First-principles data

Within DFT-r2SCAN, InGeO₃ (C2/c) is found to have a Ge 4p orbital occupancy per atom of 1.0, a Ge 4p-band center vs. VBM (occupied states) of -5.98 eV, an O 2p orbital occupancy per atom of 5.0 and an O 2p-band center vs. VBM (occupied states) of -4.24 eV.
La3Ni3Si7 (Amm2) was studied in DFT-r2SCAN, where its Si 3p orbital occupancy per atom equals 2.8 and its occupied Si 3p band centre relative to EF equals -3.62 eV.
YAlGe (P-6m2) was studied in DFT-r2SCAN, where its Y 4d orbital occupancy per atom equals 2.3, its occupied Y 4d band centre relative to EF equals -2.53 eV, its Al 3p orbital occupancy per atom equals 2.1, its occupied Al 3p band centre relative to EF equals -4.22 eV, its Ge 4s orbital occupancy per atom equals 1.2 and its occupied Ge 4s band centre relative to EF equals -10.14 eV.
Nb₂Mo₄Ge₃C₃ (C2/c) was studied in DFT-r2SCAN, where its Nb 4d orbital occupancy per atom equals 4.1, its occupied Nb 4d band centre relative to EF equals -3.67 eV, its Mo 4d orbital occupancy per atom equals 5.2, its occupied Mo 4d band centre relative to EF equals -3.53 eV, its Ge 4s orbital occupancy per atom equals 1.4 and its occupied Ge 4s band centre relative to EF equals -9.21 eV.
TlSr2AtO6 (R3) was studied in DFT-r2SCAN, where its O 2p orbital occupancy per atom equals 5.1 and its O 2p-band center vs. VBM (occupied states) equals -2.67 eV.
Within DFT-r2SCAN, LaMg₂Ni₉ (R-3m) is found to have a La 5d orbital occupancy per atom of 2.7, an occupied La 5d band centre relative to EF of -2.99 eV, a La 4f orbital occupancy per atom of 0.3, an occupied La 4f band centre relative to EF of -1.91 eV, a Ni 3d orbital occupancy per atom of 8.9 and an occupied Ni 3d band centre relative to EF of -1.88 eV.
Within DFT-r2SCAN, Sr₃Pd₄Ge₄ (I-43m) is found to have a Pd 4d orbital occupancy per atom of 9.3, an occupied Pd 4d band centre relative to EF of -3.58 eV, a Ge 4s orbital occupancy per atom of 1.6, an occupied Ge 4s band centre relative to EF of -8.75 eV, a Ge 4p orbital occupancy per atom of 3.2 and an occupied Ge 4p band centre relative to EF of -2.70 eV.
Within DFT-r2SCAN, Sr₂Rh₄GeSb₃ (P-4m2) is found to have a Rh 4d orbital occupancy per atom of 8.6, an occupied Rh 4d band centre relative to EF of -2.58 eV, a Ge 4s orbital occupancy per atom of 1.5, an occupied Ge 4s band centre relative to EF of -8.72 eV, a Ge 4p orbital occupancy per atom of 2.9 and an occupied Ge 4p band centre relative to EF of -3.15 eV.
Ti₄Mn₃Ga (Pmmm) was studied in DFT-r2SCAN, where its Ga 4p orbital occupancy per atom equals 2.7 and its occupied Ga 4p band centre relative to EF equals -2.81 eV.
Pt₂PdIn (P2₁/m) was studied in DFT-r2SCAN, where its Pt 5d orbital occupancy per atom equals 9.0, its occupied Pt 5d band centre relative to EF equals -2.95 eV, its Pd 4d orbital occupancy per atom equals 9.3, its occupied Pd 4d band centre relative to EF equals -2.87 eV, its In 5s orbital occupancy per atom equals 1.1 and its occupied In 5s band centre relative to EF equals -6.73 eV.
Within r2SCAN+rVV10, Cs₂HgI₂Br₂ (P2₁/m) is found to have a Cs 5p orbital occupancy per atom of 6.0, a Cs 5p-band center vs. VBM (occupied states) of -6.93 eV, a Hg 5d orbital occupancy per atom of 10, a Hg 5d-band center vs. VBM (occupied states) of -5.73 eV, an I 5p orbital occupancy per atom of 5.5 and an I 5p-band center vs. VBM (occupied states) of -0.92 eV.
Within r2SCAN+rVV10, CsLaS₂ (R-3m) is found to have a Cs 5p orbital occupancy per atom of 6.0, a Cs 5p-band center vs. VBM (occupied states) of -7.53 eV, a La 5d orbital occupancy per atom of 1.7, a La 4f orbital occupancy per atom of 0.2, a La 4f-band center vs. VBM (occupied states) of -0.48 eV and a S 3p orbital occupancy per atom of 4.9.
Ba₄SrGa₅Sn (P-6m2) was studied in DFT-r2SCAN, where its Sn 5s orbital occupancy per atom equals 1.7, its occupied Sn 5s band centre relative to EF equals -6.47 eV, its Sn 5p orbital occupancy per atom equals 4.3 and its occupied Sn 5p band centre relative to EF equals -1.07 eV.
Within DFT-r2SCAN, MgWRh₂ (P4/mmm) is found to have a W 5d orbital occupancy per atom of 4.8, an occupied W 5d band centre relative to EF of -3.02 eV, a Rh 4d orbital occupancy per atom of 8.4 and an occupied Rh 4d band centre relative to EF of -2.81 eV.
Within r2SCAN+rVV10, ThSnCl₆ (P-31c) is found to have a Cl 3p orbital occupancy per atom of 5.4 and a Cl 3p-band center vs. VBM (occupied states) of -2.56 eV.
La₂Ru₂Ga₃ (P-1) was studied in DFT-r2SCAN, where its La 5d orbital occupancy per atom equals 2.1, its occupied La 5d band centre relative to EF equals -2.55 eV, its La 4f orbital occupancy per atom equals 0.2, its occupied La 4f band centre relative to EF equals -1.52 eV, its Ru 4d orbital occupancy per atom equals 7.4 and its occupied Ru 4d band centre relative to EF equals -2.05 eV.
LaMg2CrN4 (Pmn21) was studied in DFT-r2SCAN, where its La 5d orbital occupancy per atom equals 1.5, its La 5d-band center vs. VBM (occupied states) equals -3.89 eV, its La 4f orbital occupancy per atom equals 0.2, its La 4f-band center vs. VBM (occupied states) equals -3.02 eV, its Cr 3d orbital occupancy per atom equals 4.2 and its Cr 3d-band center vs. VBM (occupied states) equals -4.18 eV.
Within DFT-r2SCAN, NaCdGe (Imm2) is found to have a Cd 4d orbital occupancy per atom of 10, an occupied Cd 4d band centre relative to EF of -9.50 eV, a Ge 4s orbital occupancy per atom of 1.7, an occupied Ge 4s band centre relative to EF of -8.55 eV, a Ge 4p orbital occupancy per atom of 3.6 and an occupied Ge 4p band centre relative to EF of -2.63 eV.
YAu₄Bi (P6/mmm) was studied in DFT-r2SCAN, where its Y 4d orbital occupancy per atom equals 2.2, its occupied Y 4d band centre relative to EF equals -3.16 eV, its Au 5d orbital occupancy per atom equals 9.7, its occupied Au 5d band centre relative to EF equals -4.48 eV, its Bi 6s orbital occupancy per atom equals 1.9 and its occupied Bi 6s band centre relative to EF equals -11.23 eV.
Within DFT-r2SCAN, Ti₅Nb₅As₆ (Amm2) is found to have an As 4p orbital occupancy per atom of 3.7 and an occupied As 4p band centre relative to EF of -4.68 eV.
Within DFT-r2SCAN, ZrIr₂In₇ (I4/mmm) is found to have an In 5p orbital occupancy per atom of 2.0 and an occupied In 5p band centre relative to EF of -3.57 eV.
Lu₂Au₂Sn (P4₂/mnm) was studied in DFT-r2SCAN, where its Sn 5s orbital occupancy per atom equals 1.4, its occupied Sn 5s band centre relative to EF equals -7.61 eV, its Sn 5p orbital occupancy per atom equals 2.9 and its occupied Sn 5p band centre relative to EF equals -2.98 eV.
SrCe₃Ti₄O₁₂ (Pm) was studied in r2SCAN+U, where its Ce 5d orbital occupancy per atom equals 1.2, its Ce 5d-band center vs. VBM (occupied states) equals -5.81 eV, its Ce 4f orbital occupancy per atom equals 1.2, its Ce 4f-band center vs. VBM (occupied states) equals -1.16 eV, its Ti 3d orbital occupancy per atom equals 2.1 and its Ti 3d-band center vs. VBM (occupied states) equals -4.59 eV.
YHfIrO₆ (P-31c) was studied in DFT-r2SCAN, where its O 2p orbital occupancy per atom equals 4.9 and its O 2p-band center vs. VBM (occupied states) equals -3.66 eV.
Within r2SCAN+rVV10, FeVTe₂ (Pmna) is found to have a Fe 3d orbital occupancy per atom of 6.7, an occupied Fe 3d band centre relative to EF of -3.20 eV, a V 3d orbital occupancy per atom of 3.9, an occupied V 3d band centre relative to EF of -1.84 eV, a Te 5s orbital occupancy per atom of 1.8 and an occupied Te 5s band centre relative to EF of -11.70 eV.
MgTi11O20 (Cm) was studied in r2SCAN+U, where its Ti 3d orbital occupancy per atom equals 2.0, its Ti 3d-band center vs. VBM (occupied states) equals -4.80 eV, its O 2p orbital occupancy per atom equals 5.0 and its O 2p-band center vs. VBM (occupied states) equals -5.32 eV.
Within DFT-r2SCAN, Au₃InSb (Cmcm) is found to have an Au 5d orbital occupancy per atom of 9.7, an occupied Au 5d band centre relative to EF of -4.69 eV, an In 5s orbital occupancy per atom of 1.4, an occupied In 5s band centre relative to EF of -5.76 eV, an In 5p orbital occupancy per atom of 2.1 and an occupied In 5p band centre relative to EF of -3.73 eV.
C₁₂H₃₄Cl₂N₂O₂ (P-1) was studied in r2SCAN+rVV10, where its C 2p orbital occupancy per atom equals 3.1, its C 2p-band center vs. VBM (occupied states) equals -4.40 eV, its H 1s orbital occupancy per atom equals 0.6, its H 1s-band center vs. VBM (occupied states) equals -4.73 eV, its O 2p orbital occupancy per atom equals 5.0 and its O 2p-band center vs. VBM (occupied states) equals -2.84 eV.
Zr5CdPb3 (P63/mcm) was studied in DFT-r2SCAN, where its Zr 4d orbital occupancy per atom equals 3.2, its occupied Zr 4d band centre relative to EF equals -1.48 eV, its Cd 4d orbital occupancy per atom equals 9.9, its occupied Cd 4d band centre relative to EF equals -9.28 eV, its Pb 6s orbital occupancy per atom equals 1.5 and its occupied Pb 6s band centre relative to EF equals -9.14 eV.
Sr₂GaTaO₆ (I4/m) was studied in DFT-r2SCAN, where its O 2p orbital occupancy per atom equals 5.1 and its O 2p-band center vs. VBM (occupied states) equals -2.05 eV.
Within DFT-r2SCAN, Li₆Tl₃In (P2₁/m) is found to have a Tl 6s orbital occupancy per atom of 1.5, an occupied Tl 6s band centre relative to EF of -6.51 eV, a Tl 6p orbital occupancy per atom of 2.4, an occupied Tl 6p band centre relative to EF of -1.93 eV, an In 5s orbital occupancy per atom of 1.4 and an occupied In 5s band centre relative to EF of -5.28 eV.
ScHfZr₂As₄ (P2/m) was studied in DFT-r2SCAN, where its Sc 3d orbital occupancy per atom equals 1.9, its occupied Sc 3d band centre relative to EF equals -3.22 eV, its Hf 5d orbital occupancy per atom equals 3.0, its Zr 4d orbital occupancy per atom equals 3.0, its occupied Zr 4d band centre relative to EF equals -3.32 eV and its As 4s orbital occupancy per atom equals 1.5.